| formula | symmetry | case | method | result |
|---|---|---|---|---|
| BiMgO(PO$_{4}$) | P2$_{1}$/c | T = 600 K | r²SCAN | phononic part of the thermal conductivity for heat flow along the crystallographic a axis 1.6 W m-1 K-1; b-axis lattice thermal conductivity 1.6 W m-1 K-1; lattice thermal conductivity along [001] 1.6 W m-1 K-1 |
| AlSnSbO6 | P-31c | - | r²SCAN | vibrational contribution to the free energy at 50 K 80 meV/atom; vibrational contribution to the free energy at 100 K 80 meV/atom; vibrational contribution to the free energy at 200 K 74 meV/atom; vibrational contribution to the free energy at 298 K 63 meV/atom; vibrational contribution to the free energy at 600 K -6 meV/atom; vibrational contribution to the free energy at 1000 K -151 meV/atom |